DFT results

Task: estimate the HSE06 result for tellurium (001) (space group Pm-3m) (13.0 Å thick film).
Answer: density of states within about 0.2 eV of the Fermi energy 0.466 states/eV per atom

Task: estimate the PBEsol result for HfPtNiIn (space group F-43m).
Answer: density of states within about 0.2 eV of the Fermi energy 0.633 states/eV per atom, mean Fermi velocity ⟨vF⟩ 4.483 10⁵ m/s, shear modulus (VRH average) 39.44 GPa, polycrystalline Young's modulus (Hill) 110.1 GPa, elastic constant C11 195.4 GPa and elastic constant C12 166.4 GPa

Q: What does r2SCAN give for Cr₂Mn₃Al (space group P4/mmm)?
A: The density of states within about 0.2 eV of the Fermi energy is 0.492 states/eV per atom.

Q: What does r²SCAN+SOC give for Mg₅Rh₆Bi (010) (space group Cmmm) (19.8 Å thick film)?
A: The density of states within about 0.2 eV of the Fermi energy is 0.399 states/eV per atom.

Q: What does HSE06 give for Ca₂RhZn₃ (10-10) (space group P6₃/mmc) (13.8 Å thick film)?
A: The density of states within about 0.2 eV of the Fermi energy is 0.444 states/eV per atom.

Task: estimate the PBEsol+SOC result for a (110) slab of tetrataenite (FeNi) (3.5 Å thick film).
Answer: density of states within about 0.2 eV of the Fermi energy 0.998 states/eV per atom, maximum local spin moment 2.833 Bohr magnetons and maximum absolute m_orb over all atomic sites 0.069 Bohr magnetons

Q: What does HSE06 give for HfAu₄Ga (100) (space group Cmmm) (4.9 Å thick film)?
A: The density of states within about 0.2 eV of the Fermi energy is 0.538 states/eV per atom.

Task: estimate the r²SCAN+SOC result for SrCa₂Zn₂Si₂ (11-20) (space group R-3m) (10.4 Å thick film).
Answer: density of states within about 0.2 eV of the Fermi energy 0.538 states/eV per atom

Q: What does r2SCAN give for CaRh₂GaSi (100) (space group P4/nmm) (6.2 Å thick film)?
A: The density of states within about 0.2 eV of the Fermi energy is 0.401 states/eV per atom.

Task: estimate the WC result for Hf₅Ru₄Ni (101) (space group P4/mmm) (12.5 Å thick film) (remark: doubtful: the cells may differ in a second way, such as a distortion that only some of them made, so their differences needn't come from the stated change).
Answer: density of states within about 0.2 eV of the Fermi energy 0.640 states/eV per atom

Q: What does PBEsol give for ScAu₂Al (110) (space group Fm-3m) (6.9 Å thick film) (remark: doubtful)?
A: The density of states within about 0.2 eV of the Fermi energy is 0.535 states/eV per atom.

Q: What does r²SCAN+SOC give for CaLa₂Pd₂ (101) (space group P4/mbm) (12.7 Å thick film)?
A: The density of states within about 0.2 eV of the Fermi energy is 0.882 states/eV per atom.

Task: estimate the LDA result for Mg₄NbRh₅ (space group P4/mmm).
Answer: density of states within about 0.2 eV of the Fermi energy 0.516 states/eV per atom

Q: What does r²SCAN+rVV10 give for NbNiB₂ (001) (space group Pnma) (12.2 Å thick film)?
A: The density of states within about 0.2 eV of the Fermi energy is 0.498 states/eV per atom.

Task: estimate the LDA result for the (100) surface of HfPTe (space group Immm) (10.8 Å film).
Answer: density of states within about 0.2 eV of the Fermi energy 0.242 states/eV per atom

Task: estimate the PBEsol result for BaPdSi₃ (100) (space group I4mm) (8.7 Å thick film) (remark: doubtful).
Answer: density of states within about 0.2 eV of the Fermi energy 0.390 states/eV per atom

Q: What does LDA give for IrTe₅ (010) (space group C2/m) (6.1 Å thick film)?
A: The density of states within about 0.2 eV of the Fermi energy is 0.572 states/eV per atom.

Q: What does r²SCAN+SOC give for RhBi₄ (space group P4/nbm)?
A: The density of states within about 0.2 eV of the Fermi energy is 0.545 states/eV per atom.

Task: estimate the r2SCAN result for Sc₂FeAg (space group P4/mmm).
Answer: density of states within about 0.2 eV of the Fermi energy 0.469 states/eV per atom and mean Fermi velocity ⟨vF⟩ 4.983 10⁵ m/s

Task: estimate the r2SCAN result for La3P2S (space group P-3m1).
Answer: density of states within about 0.2 eV of the Fermi energy 0.300 states/eV per atom

Q: What does HSE12 give for Ti₂CuAl₄ (space group R3m)?
A: The density of states within about 0.2 eV of the Fermi energy is 0.512 states/eV per atom.

Q: What does r²SCAN+D3(BJ) give for the (10-10) surface of GaAl5 (space group P-3m1) (9.9 Å film)?
A: The density of states within about 0.2 eV of the Fermi energy is 0.393 states/eV per atom.

Task: estimate the PBEsol result for a (110) film of TaNi2Al (about 13 Å thick, with Co for the outermost Ni).
Answer: density of states within about 0.2 eV of the Fermi energy 0.721 states/eV per atom

Task: estimate the r2SCAN result for Pd₆SnSb₂ (10-10) (space group P-62m) (6.4 Å thick film).
Answer: density of states within about 0.2 eV of the Fermi energy 0.500 states/eV per atom

Q: What does PBEsol+D3(BJ) give for ordered InP₀.₅Sb₀.₅ (10-10) (space group P-3m1) (6.9 Å thick film) (remark: doubtful)?
A: The density of states within about 0.2 eV of the Fermi energy is 0.326 states/eV per atom.

Q: What does mBEEF give for La₅Sn₂Ge (010) (space group Pbam) (19.0 Å thick film)?
A: The density of states within about 0.2 eV of the Fermi energy is 0.986 states/eV per atom.

Q: What does HSE06 give for SrAg₂Al₂ (110) (space group P4/nmm) (8.8 Å thick film)?
A: The density of states within about 0.2 eV of the Fermi energy is 0.412 states/eV per atom.

Q: What does PBEsol give for the (11-20) surface of SrIrCuZn (space group R3m) (4.3 Å film)?
A: The density of states within about 0.2 eV of the Fermi energy is 0.530 states/eV per atom.

Task: estimate the HSE06 result for Mo₄Cr₃ (100) (space group I4/mmm) (4.5 Å thick film) (remark: doubtful).
Answer: density of states within about 0.2 eV of the Fermi energy 0.603 states/eV per atom

Q: What does BEEF-vdW give for the (110) surface of Ti3PN (space group Cmcm) (12.1 Å film)?
A: The density of states within about 0.2 eV of the Fermi energy is 0.691 states/eV per atom.

Q: What does BEEF-vdW give for the (110) surface of Zr4TiIn5 (space group P4/mmm) (6.5 Å film)?
A: The density of states within about 0.2 eV of the Fermi energy is 1.232 states/eV per atom.

Task: estimate the LDA result for Mn2IrSi (space group F-43m).
Answer: density of states within about 0.2 eV of the Fermi energy 0.704 states/eV per atom, mean Fermi velocity ⟨vF⟩ 2.165 10⁵ m/s, spin polarization ratio near the Fermi energy 92.08 % and maximum local spin moment 2.684 Bohr magnetons